Computed values

* Pt3Mg2In [P4/mmm]: rMS-RPBEl (remark: doubtful: it includes the strain energy of another functional's geometry) formation energy -0.68 eV/atom
* monoclinic Sr₂Fe₂BiAsN [Cm], 1 + 1 superlattice: DFT-PBEsol (remark: not the ground state; doubtful) formation energy -0.58 eV/atom
* WNi3 [P4/mmm]: MACE-MPA-0 (machine-learned potential) formation energy 0.04 eV/atom
* rhombohedral Pb₄SSeTe₂ [R3̄m]: PET-MAD-S 1.6 (machine-learned potential) formation energy -0.59 eV/atom